Simulation summary

* GaAlNP (space group Pmm2), (010) plane strained biaxially by -0.5%: MACE-MPA-0 (machine-learned potential) energy relative to the unstrained cell 0.431 meV/atom, mean in-plane stress, positive in tension -0.895 GPa
* Pb₅Sn₂S₅Se₂ (space group R3m), (101̄0) plane strained biaxially by -1.5%: DFT-PBE energy relative to the unstrained cell 3.452 meV/atom, mean in-plane stress, positive in tension -1.370 GPa
* HfSiC₂ (space group P3m1), (112̄0)-plane biaxial strain: -1.5%, cell clamped out of plane: DFT-PBE energy relative to the unstrained cell 7.812 meV/atom, mean in-plane stress, positive in tension -6.451 GPa
* In2AsSb (space group P3m1), +3% uniaxial strain along [0001]: DFT-PBE energy relative to the unstrained cell 6.409 meV/atom, uniaxial stress, positive in tension 2.257 GPa
* HfTi₃N₄ (space group P4/mmm), (001) plane strained biaxially by -1%: GFN1-xTB (tight binding) energy relative to the unstrained cell 2.705 meV/atom, mean in-plane stress, positive in tension -4.964 GPa
* 2H-carborundum (space group P6₃mc), (0001) plane strained biaxially by -0.5%: Tersoff (force field) energy relative to the unstrained cell 0.970 meV/atom, mean in-plane stress, positive in tension -3.111 GPa
* SnGeBi₄Te₈, sheet, uniaxial strain εxx = +1%, x ∥ shortest lattice vector: DFT-PBEsol energy relative to the unstrained cell 0.499 meV/atom, uniaxial stress, positive in tension 0.752 N/m
* Fe₅Ni (space group Cmmm), (001) plane strained biaxially by +1.5%: EAM (force field) energy relative to the unstrained cell 5.879 meV/atom, mean in-plane stress, positive in tension 5.408 GPa
* BiSb₅Se₃Te₆, sheet, uniaxial strain εxx = -0.75%, x ∥ shortest lattice vector: CHGNet 0.3.0 (machine-learned potential) energy relative to the unstrained cell 0.075 meV/atom, uniaxial stress, positive in tension -0.083 N/m
* KMoS₂ (space group P1̄), +1% uniaxial strain parallel to [100]: SevenNet-l3i5 (machine-learned potential) (remark: doubtful) energy relative to the unstrained cell 0.473 meV/atom, uniaxial stress, positive in tension 0.773 GPa
* Ag₃Cu₂Cl₅ (space group C2/m), (010)-plane biaxial strain: -3%, cell clamped out of plane: SevenNet-l3i5 (machine-learned potential) energy relative to the unstrained cell 4.777 meV/atom, mean in-plane stress, positive in tension -1.207 GPa
* δ-tungsten mononitride, (0001) plane strained biaxially by +1.2%: PET-MAD-S 1.6 (machine-learned potential) energy relative to the unstrained cell 4.653 meV/atom, mean in-plane stress, positive in tension 5.908 GPa